Simulation summary

r2SCAN meta-GGA gives TlSr2NbO6 (#14) a shear modulus G of 59 GPa and an elastic modulus of 155 GPa.
r2SCAN meta-GGA gives KTi4AsO2Te2 (#123) a shear modulus G of 38 GPa and an elastic modulus of 96 GPa.
r2SCAN meta-GGA gives Tl2Pd2O7 (#227) a shear modulus G of 88.8 GPa and an elastic modulus of 231 GPa.
r2SCAN meta-GGA gives Zr36OsAu17C18 (#187) a shear modulus G of 53 GPa and an elastic modulus of 144 GPa.
r2SCAN meta-GGA predicts that ScGe3 (Cmcm) has a shear modulus G of 61 GPa and an elastic modulus of 149 GPa.
r2SCAN meta-GGA gives As2O5 (P21/c) a shear modulus G of 71 GPa and an elastic modulus of 173 GPa.
r2SCAN meta-GGA gives Hf3SnN2 (#194) a shear modulus G of 113 GPa and an elastic modulus of 282 GPa.
r2SCAN meta-GGA gives Nb2Ni5Cu (Pmm2) a shear modulus G of 81 GPa and an elastic modulus of 216 GPa.
r2SCAN meta-GGA gives CrB-type ThCo a shear modulus G of 22.5 GPa and an elastic modulus of 63 GPa.
r2SCAN+D4 predicts that LaTe3 (#63) has a shear modulus G of 23 GPa and an elastic modulus of 57 GPa.
r2SCAN meta-GGA predicts that Cu2Mg10Zn13Te24 (#6) has a shear modulus G of 19 GPa and an elastic modulus of 49 GPa.
r2SCAN+rVV10 predicts that NaSr6Ni8Ir2Zn3Si2 (#164) has a shear modulus G of 20 GPa and an elastic modulus of 53 GPa.